Simulation summary

- ordered LaFeSi₀.₇₅Ge₁.₂₅ (space group No. 8): HISS (remark: doubtful: it includes the strain energy of another functional's geometry) ΔH_mix relative to LaFeSi₂ (P21/m) and LaFeGe₂ (P21/m) -12.30 meV/atom
- ordered LaFeSi₁.₂₅Ge₀.₇₅ (space group No. 8): HSE06 hybrid DFT (remark: doubtful: it includes the strain energy of another functional's geometry) ΔH_mix relative to LaFeSi₂ (P21/m) and LaFeGe₂ (P21/m) -14.95 meV/atom